TPSS predicts that wurtzite cadmium selenide in P63mc (ε_biax = +2% in the (10-10) plane) has a strain energy of 4.458 meV/atom and a mean in-plane normal stress in the tension-positive convention of 1.256 GPa.

PBEsol+D3 predicts that rutile SnO2 in P42/mnm (+1.2% biaxial strain in the (110) plane) has a strain energy of 5.476 meV/atom and a mean in-plane normal stress in the tension-positive convention of 5.944 GPa.

MACE-MPA-0 (machine-learned potential) gives TaSi2C3 in P3m1 (+1% uniaxial strain along [0001]) a strain energy of 1.166 meV/atom and a longitudinal stress in uniaxial tension (+) or compression (−) of 3.204 GPa.

EAM (force field) gives monoclinic AuAgPt2 in P2/m (ε_biax = -1% in the (001) plane) a strain energy of 2.677 meV/atom and a mean in-plane normal stress in the tension-positive convention of -2.808 GPa.

PBEsol predicts that double perovskite HoBa2SbO6 (ε_biax = -3% in the (001) plane) (remark: not the ground state; doubtful: the cells may be in different spin or electronic states, so their differences needn't come from the stated change) has a strain energy of 42.19 meV/atom.

PBEsol gives monoclinic Al4SrS7 in C2/c (uniaxially strained by -2% along [010]) a strain energy of 1.599 meV/atom and a longitudinal stress in uniaxial tension (+) or compression (−) of -1.088 GPa.

TM predicts that orthorhombic MgPb2SSe2 in Imm2 (uniaxially strained by -0.75% along [100]) has a strain energy of 0.314 meV/atom and a longitudinal stress in uniaxial tension (+) or compression (−) of -0.516 GPa.

SevenNet-l3i5 (machine-learned potential) gives orthorhombic TiSi3C4 in Pmm2 (ε_biax = +1% in the (001) plane) a strain energy of 1.598 meV/atom and a mean in-plane normal stress in the tension-positive convention of 2.326 GPa.

PBEsol gives rhombohedral ordered MgS0.5Se0.5 in R-3m (ε_biax = -1% in the (0001) plane) a strain energy of 2.179 meV/atom and a mean in-plane normal stress in the tension-positive convention of -1.588 GPa.

PBEsol gives tetragonal ZnCs2F5 in P4/mmm (ε_biax = -1% in the (001) plane) a strain energy of 0.329 meV/atom and a mean in-plane normal stress in the tension-positive convention of -0.297 GPa.

SevenNet-l3i5 (machine-learned potential) predicts that Sn7C in Pmm2 (+1.5% uniaxial strain along [001], other dimensions held) has a strain energy of 1.264 meV/atom and a longitudinal stress in uniaxial tension (+) or compression (−) of 0.887 GPa.

N12 gives rhombohedral GaIn4P3As2 in R3m (uniaxially strained by +1.5% along [11-20]) a strain energy of 1.508 meV/atom and a longitudinal stress in uniaxial tension (+) or compression (−) of 1.322 GPa.

MACE-MPA-0 (machine-learned potential) gives Nb3Ir in Pm-3n (-0.5% biaxial strain in the (001) plane) a strain energy of 1.053 meV/atom and a mean in-plane normal stress in the tension-positive convention of -1.950 GPa.

PBEsol predicts that rhombohedral ordered Mg0.2Cd0.8Se in R3m (ε_biax = +1.2% in the (0001) plane) has a strain energy of 2.099 meV/atom and a mean in-plane normal stress in the tension-positive convention of 1.005 GPa.

r2SCAN predicts that coesite (silicon dioxide) in C2/c (+1% biaxial strain in (010), no Poisson relaxation) has a strain energy of 1.964 meV/atom and a mean in-plane normal stress in the tension-positive convention of 2.740 GPa.

PET-OMAD-S (machine-learned potential) predicts that tetragonal Ga4InAgS4Se4 in P-42m (shear strain of +0.75% between the [110] and [001] directions) has a strain energy of 0.070 meV/atom and a shearing stress of 0.149 GPa.

PBEsol predicts that trigonal AlYN2 in P3m1 (uniaxially strained by +1.5% along [1-100]) has a strain energy of 1.242 meV/atom and a longitudinal stress in uniaxial tension (+) or compression (−) of 1.904 GPa.

PBEsol predicts that ilmenite-type zinc metagermanate (ε_biax = -1.2% in the (0001) plane) has a strain energy of 4.003 meV/atom and a mean in-plane normal stress in the tension-positive convention of -5.456 GPa.

PET-OMat-S (machine-learned potential) predicts that Ni2CuGa in P4/mmm (+2.25% shear strain between [110] and [001]) has a strain energy of 1.942 meV/atom and a shearing stress of 2.369 GPa.

PBEsol gives orthorhombic CuLi4NBrCl in Imm2 (ε_biax = -0.5% in the (010) plane) a strain energy of 0.299 meV/atom and a mean in-plane normal stress in the tension-positive convention of -0.602 GPa.

PBEsol gives Mg2CdZnSe4 in P-4m2 (+2% biaxial strain in the (110) plane, other dimensions held) a strain energy of 6.843 meV/atom and a mean in-plane normal stress in the tension-positive convention of 2.053 GPa.

r2SCAN predicts that tetragonal Mg2CaH6 in P4/mmm (ε_biax = +2.4% in the (110) plane) has a strain energy of 4.451 meV/atom and a mean in-plane normal stress in the tension-positive convention of 2.449 GPa.

BEEF-vdW gives spinel zinc gallate (uniaxially strained by +1.5% along [110]) a strain energy of 1.489 meV/atom and a longitudinal stress in uniaxial tension (+) or compression (−) of 3.075 GPa.

PBEsol gives Cu2CdSiS2Te2 in C2 (+1% uniaxial strain along [001]) a strain energy of 0.342 meV/atom and a longitudinal stress in uniaxial tension (+) or compression (−) of 0.489 GPa.